Simulation summary

- interstitial hydrogen in low-density amorphous InGaZnO4 (5.53 g/cm³), 168-atom supercell, sample 2: r2SCAN (remark: a learned potential made the glass; the activation energy is too high, to judge by measurements) minimax barrier for long-range diffusion starting at the lowest-energy site, charge state +1 1.47 eV
- a-InZnO (In:Zn = 1:3), Zn atom (bonded to 4 O; 3.11 Å from the defect) at an O vacancy holding two H (charge 0; as two H on metals; the missing O was bonded to 1 In and 3 Zn; nearest metals Zn at 2.1 Å, Zn at 2.1 Å, Zn at 2.3 Å, In at 2.3 Å and Zn at 3.2 Å): HSE06 on r2SCAN geometries (remark: such values missed their lab check; a learned potential made the glass) C_Q(⁶⁷Zn) 40.4 MHz
- SiH3 adsorbed on the CO-precovered Si-terminated CoSi2(111) surface (3.6 CO/nm²), supercell area of 1.12 nm²: RPBE//rev-vdW-DF2 (remark: the same calculation in rev-vdW-DF2 missed its lab check on clean surfaces) formation energy relative to SiH4(g) and H2(g) -0.05 eV, E_ads − E_ads(clean surface), positive if weaker 0.41 eV
- conversion of adsorbed WBr5 and adsorbed aluminum into adsorbed WBr4 and adsorbed AlBr on W(110): rev-vdW-DF2 (remark: this method puts whole depositions too far uphill) ΔE_rxn (species adsorbed separately) -0.78 eV
- amorphous 1:3:6 indium-gallium-zinc oxide, Zn atom (bonded to 4 O at 1.96 to 2.03 Å), melt-quench model no. 3, without defects: HSE06 on r2SCAN geometries (remark: such values missed their lab check; a learned potential made the glass) C_Q(⁶⁷Zn) 19.7 MHz
- amorphous Y2O3 with one added Al atom, q = +3 e, Fermi level in mid-gap, arithmetic mean over the global-minimum sites of the cells: r2SCAN+rVV10 on r2SCAN geometries (remark: not checked against measurements; a learned potential made the glass; the glass settled further in some cells) solution energy relative to bulk Al -3.65 eV, insertion energy relative to an isolated Al atom -7.39 eV
- γ-vanadium dihydride in Fm-3m, #225: optB88-vdW//rev-vdW-DF2 (remark: not checked against measurements) formation enthalpy -0.22 eV/atom
- OH-terminated α-cristobalite SiO2(101) bearing 4.9 single Si–OH groups per square nanometer, reacted atomic O (turned into HO2 (with OH from the slab, on Si)), surface coverage 0.61 nm⁻²: r2SCAN on r2SCAN+rVV10 geometries (remark: other products may be lower) adsorbate-induced VL shift vs. the surface before adsorption 0.12 eV